* rock-salt ZrC, +1.6% biaxial strain in the (110) plane: PW91 density of states within about 0.2 eV of the Fermi level 0.155 states/eV per atom, mean Fermi velocity 5.442 10⁵ m/s
* rhombohedral InGaO3 [R32, #155]: MACE-MPA-0 (machine-learned potential) shear modulus (Hill average) 71.91 GPa, Young's modulus (Hill average) 189.5 GPa, elastic constant C11 293.1 GPa, elastic constant C12 147.8 GPa, elastic constant C13 109.1 GPa, elastic constant C33 254.1 GPa
* 3R-CaGe2: MACE-MPA-0 (machine-learned potential) energy of formation -0.5 eV/atom
* MgZnTe2 [P3m1], +1% biaxial strain in the (0001) plane: PET-OMat-S (machine-learned potential) energy relative to the unstrained cell 1.375 meV/atom, mean in-plane stress, positive in tension 0.686 GPa
* tetragonal La2AlGaO6 [P4/mmm, #123]: GGA-PBEsol energy of formation -3.1 eV/atom
* BAlN2 [P3m1]: GGA-PBE volume 8 Å³/atom
* cubic TaNb3 [Pm-3n, #223]: MACE-MPA-0 (machine-learned potential) lowest optical phonon at the zone centre (negative if imaginary) 72.43 cm⁻¹
* monoclinic Y5LuTa2O14 [C2/m, #12]: GGA-PBE (remark: doubtful: it includes the strain energy of another functional's geometry) energy of formation -3.4 eV/atom
* hexagonal Ge3Si3N8 [P-6, #174]: r²SCAN (remark: without LO-TO splitting) top optical phonon 1003 cm-1
* tetragonal LiNbSe3 [P4mm, #99]: MACE-MPA-0 (machine-learned potential) bulk modulus 15 GPa
* monoclinic Pb3Si3P8 [Pm, #6]: GGA-PBE density 4.458 g/cm³, mean distance to the nearest neighbour 2.406 Å, lattice constant a 8.787 Å, lattice constant b 3.387 Å, lattice constant c 11.98 Å, β of the conventional cell 94.73 °
* rhombohedral Ge7Sn [R3, #146]: DFT-LDA density of states within about 0.2 eV of the Fermi level 0.244 states/eV per atom
* In2AlAs3 [P3m1]: r²SCAN calculated band gap 0.6 eV
* hexagonal Ti6GaSb [P-6m2, #187], at 5 GPa: DFT-LDA density of states within about 0.2 eV of the Fermi level 0.989 states/eV per atom
* trigonal In4Te2SeS [P3m1, #156]: PBE+D3(BJ) bulk modulus 27 GPa
* SnPtTe4 [P2/m]: GGA-PBE volume 29 Å³/atom